## TlNd(SeO₄)₂ (space group C2/m)
r²SCAN shifted to the HSE06 gap results
refractive index in the long-wavelength limit: 1.71
ε_inf: 2.93
589 nm refractive index: 1.74
long-wavelength refractive-index anisotropy: 0.042
birefringence at 589 nm: 0.044
Abbe value: 40

## Li3AgCl4 (space group Pmn21)
r²SCAN shifted to the HSE06 gap results
refractive index in the long-wavelength limit: 1.65
ε_inf: 2.72
589 nm refractive index: 1.67
long-wavelength refractive-index anisotropy: 0.006
birefringence at 589 nm: 0.007
Abbe value: 45

## cesium magnesium cadmium phosphide (Cs₂MgCdP₂) (space group P4̄m2)
r²SCAN+rVV10 shifted to the HSE06 gap results
refractive index in the long-wavelength limit: 2.63
ε_inf: 6.93
589 nm refractive index: 2.96
long-wavelength refractive-index anisotropy: 0.113
birefringence at 589 nm: 0.163
direct absorption onset at α = 1 μm⁻¹: 1.80 eV

## SrCa₂AsN (space group P4/mmm)
r²SCAN shifted to the HSE06 gap results
refractive index in the long-wavelength limit: 2.73
ε_inf: 7.44
589 nm refractive index: 3.07
long-wavelength refractive-index anisotropy: 0.158
birefringence at 589 nm: 0.063
direct absorption onset at α = 1 μm⁻¹: 1.12 eV